When a vanadium-on-Mo substitution in β-Mn-type Mo$_{3}$Al$_{2}$C (1 in 12) is calculated with DFT (r2SCAN), the ΔE$_{sub}$ is -0.7 eV.
When a N-on-O substitution ($\mathrm{N_{O}}$) (site 4 of 4) in hexagonal GdInO$_{3}$ (1 in 18) is calculated with SevenNet-l3i5 (machine-learned potential), the ΔE$_{sub}$ is 4.9 eV.
We ran DFT-LDA on a Be-on-Ga substitution ($\mathrm{Be_{Ga}}$) (site 2 of 3) in InGa$_{2}$As$_{3}$ (No. 25) (1 in 8) (remark: doubtful: it includes the strain energy of another functional's geometry) and found that its ΔE$_{sub}$ is 0.6 eV.
When Ta substituting for Zr (site 3 of 3) in HfZr3S6Se2 (P2/m) (1 in 6) is calculated with DFT (PBEsol) (remark: doubtful: it includes the strain energy of another functional's geometry), the ΔE$_{sub}$ is 1.7 eV.
We ran hybrid DFT (HSE06) on Mg substituting for In in InSnSb2 (R-3m) (1 in 7) (remark: doubtful: it includes the strain energy of another functional's geometry) and found that its ΔE$_{sub}$ is -0.3 eV.
We ran hybrid DFT (HSE06) on a C-on-Ga substitution ($\mathrm{C_{Ga}}$) in hexagonal YGaO$_{3}$ (No. 185) (1 in 6) (remark: doubtful: it includes the strain energy of another functional's geometry) and found that its ΔE$_{sub}$ is 5.7 eV.
We ran DFT (r2SCAN) on a Ta-on-vanadium substitution ($\mathrm{Ta_{V}}$) (site 2 of 3) in V$_{5}$Al (No. 12) (1 in 20) and found that its ΔE$_{sub}$ is 0.3 eV.
We ran DFT (r2SCAN) on an Au-on-Mn substitution ($\mathrm{Au_{Mn}}$) in Sc$_{2}$MnS$_{4}$ (No. 12) (1 in 4) and found that its ΔE$_{sub}$ is 3.2 eV.
We ran hybrid DFT (HSE06) on a Bi-on-Si substitution ($\mathrm{Bi_{Si}}$) in La$_{3}$CuSiS$_{7}$ (No. 173) (1 in 4) and found that its ΔE$_{sub}$ is 3.6 eV.
When Te substituting for S (site 2 of 2) in Al2S2ClBr (Cm) (1 in 12) is calculated with r²SCAN+D3(BJ), the ΔE$_{sub}$ is 1.5 eV.
When an Ag-on-Mg substitution ($\mathrm{Ag_{Mg}}$) (site 1 of 2) in β-MgMoO$_{4}$ (1 in 4) is calculated with DFT (PBEsol), the ΔE$_{sub}$ is 6.6 eV.
When a W-on-vanadium substitution ($\mathrm{W_{V}}$) in VAu$_{3}$ (No. 59) (1 in 8) is calculated with DFT-LDA (remark: doubtful: it includes the strain energy of another functional's geometry), the ΔE$_{sub}$ is 1.6 eV.